DFT results

CaMg3Te4 (R-3m) by r²SCAN -> compression modulus 47 GPa
monoclinic BiLiNa2O4 (P2/c) by r²SCAN+rVV10 -> compression modulus 77 GPa
Zr2CO (P63/mmc) by r²SCAN -> compression modulus 209 GPa
InPaN2 (R-3m) by r²SCAN -> compression modulus 96 GPa
monoclinic Co5Mo6Si2 (C2/m) by PBEsol -> compression modulus 288 GPa
Ca4In7RhO16 (Pm) by r²SCAN -> compression modulus 153 GPa
tetragonal Ni2Ba3O6 (I4/mmm) by r²SCAN -> compression modulus 104 GPa
tetragonal Rh3Ru7La10Si10 (P-4m2) by r²SCAN -> compression modulus 69 GPa
hexagonal Pt2LaB (P6222) by r²SCAN -> compression modulus 136 GPa
tetragonal GaTi2Ge (P4/mmm) by LDA -> compression modulus 140 GPa
FeCo2P3 (Pnma) by r²SCAN -> compression modulus 213 GPa
orthorhombic Ta3AcO9 (Pnma) by r²SCAN -> compression modulus 196 GPa